[PET-OMat-S+D3(BJ) (machine-learned potential)] Y2H2SeS3 (Pm) (remark: without LO-TO splitting): highest zone-center phonon = 2572 cm-1
[SevenNet-0 (machine-learned potential)] CsSc2F7 (Cmmm): volume = 15.5 Å³/atom
[B1WC] Ba2LaTaO6 (R-3), +2.4% biaxial strain in the (10-10) plane, other dimensions held: calculated band gap = 4.84 eV
[LDA] chalcopyrite zinc silicon nitride, biaxially strained by +2% in the (110) plane: lowest optical phonon at the zone centre (negative if imaginary) = 176.0 cm⁻¹
[r2SCAN] CaCuN (P42/mmc): volume = 15.2 Å³/atom
[r²SCAN+rVV10] CuSbSn (P4/nmm) (remark: doubtful): density of states within about 0.2 eV of the Fermi level = 0.275 states/eV per atom
[LDA] Zr2CN4 (P-3m1): electron effective mass = 0.82 m_e
[PBEsol] TaWMoRh (P4mm): resistivity times mean free path, ρλ (mean over directions) = 8.661 10⁻¹⁶ Ω m², resistivity times mean free path, ρλ (in the basal plane) = 8.130 10⁻¹⁶ Ω m², resistivity times mean free path, ρλ (along c) = 9.959 10⁻¹⁶ Ω m², Poisson's ratio (Hill average) = 0.348, longitudinal speed of sound in a polycrystal = 5.122 km/s, transverse speed of sound in a polycrystal = 2.472 km/s
[LDA] WSSe (R3m), biaxially strained by +1.5% in the (0001) plane: energy relative to the unstrained cell = 6.696 meV/atom, mean in-plane stress, positive in tension = 3.969 GPa
[r2SCAN] Rb2CuAuO4 (Amm2): formation energy = -1.00 eV/atom
[LAK] In2Al2P3As (R3m) (remark: doubtful: it includes the strain energy of another functional's geometry): formation energy = -0.54 eV/atom
[PBEsol] Ti4CdAg (P4/mmm): elastic constant C33 = 162.1 GPa, elastic constant C44 = 71.53 GPa, Drude plasma energy (mean over directions) = 3.174 eV, Drude plasma energy (in the basal plane) = 2.926 eV, Drude plasma energy (along c) = 3.621 eV, resistivity times mean free path, ρλ (mean over directions) = 17.69 10⁻¹⁶ Ω m²
[r²SCAN+rVV10] Sc6AlN7 (Immm), biaxially strained by -1.6% in the (001) plane: energy relative to the unstrained cell = 9.236 meV/atom, mean in-plane stress, positive in tension = -8.677 GPa
[HSE06+D3] PtN2O2 (R-3m), biaxially strained by +1.5% in the (0001) plane: lattice constant a = 3.168 Å, density = 6.033 g/cm³, mean distance to the nearest neighbour = 1.660 Å, shortest distance from Pt to its first shell of neighbours = 2.032 Å, longest distance from Pt to its first shell of neighbours = 2.032 Å, strain normal to the (0001) plane = -1.085 %
[r²SCAN+D3(BJ)-ATM] TiSnO4 (I41md): volume = 11.2 Å³/atom
[WC] RbRhSe2 (R-3m), at the lattice parameters of CsRhSe2: calculated band gap = 0.64 eV
[rSCAN] Re4S4Te3Se (R3m) (remark: doubtful: the gap is so narrow that the bands may be crossed or inverted): calculated smallest direct gap = 0.630 eV
[PET-OMat-S (machine-learned potential)] V2Pd8NiRu (C2/m), under uniaxial strain of +1.6% in the [010] direction: energy relative to the unstrained cell = 1.842 meV/atom, uniaxial stress, positive in tension = 2.514 GPa
[PET-MAD-S 1.6 (machine-learned potential)] Zr2Ta2C3Si (Imm2): lowest optical phonon at the zone centre (negative if imaginary) = 50.55 cm⁻¹
[r2SCAN] chalcopyrite copper gallium ditelluride (I-42d): volume = 27.3 Å³/atom
[mTASK] mercuric molybdate (C2/c), under uniaxial strain of +1.6% in the [100] direction: calculated smallest direct gap = 3.254 eV
[PBEsol] wolframite-type NiMoO4 (P2/c), -2% biaxial strain in the (010) plane (remark: not the ground state): magnetic moment = 0.33 μB/atom
[r²SCAN+rVV10] GeSSe (P21/m): mean distance from the Ge site to its 6 nearest neighbours = 2.481 Å
[SevenNet-l3i5 (machine-learned potential)] CaTlInBr4 (Cm): transverse speed of sound in a polycrystal = 1.017 km/s, elastic Debye temperature = 101.1 K
[r2SCAN] TiZnRhGa (I-4m2) (remark: doubtful: the gap is so narrow that the bands may be crossed or inverted): calculated smallest direct gap = 1.071 eV
[PBE0] InAl2GaBAs5 (Cm): highest zone-centre vibration of the computed cell = 607.0 cm⁻¹
[WC] Ga5As4Sb (I-4m2) (remark: doubtful: the gap is so narrow that the bands may be crossed or inverted): calculated smallest direct gap = 0.137 eV
[PET-MAD-S 1.6 (machine-learned potential)] YAgCuIn (F-43m): formation energy = -0.36 eV/atom
[HSE06] In2GaAlP2As2 (Cm): highest zone-centre vibration of the computed cell = 422.2 cm⁻¹, energy of mixing from In3AlP2As2 and Ga3AlP2As2 in the Cm structure = 21.50 meV/atom
[PET-OMAD-S (machine-learned potential)] Sc4AsSb2Bi (P2/m): bulk modulus = 73 GPa
[r²SCAN+D3(BJ)] Sr2ZnO2ClBr (I4mm): lowest optical phonon at the zone centre (negative if imaginary) = 85.50 cm⁻¹, mean electronic relative permittivity = 3.659, long-wavelength refractive index (mean over directions) = 1.913, birefringence (extraordinary less ordinary index) = 0.003
[HSE06] SrZrRh2 (P4/mmm): volume = 20.2 Å³/atom